First-principles data

| formula | symmetry | functional | conduction-band effective mass [m₀] |
|---|---|---|---|
| Bi3Al5S12 | Ia-3d | DFT-r2SCAN | 2.00 |
| Rb3In(OH)6 | R-3c | DFT-r2SCAN | 0.47 |
| Sn₃(P₂O₇)₂ | P2₁/c, No. 14 | DFT-r2SCAN | 3.10 |
| Fr₃Mg₂H₇ | I4/mmm, No. 139 | DFT-r2SCAN | 0.71 |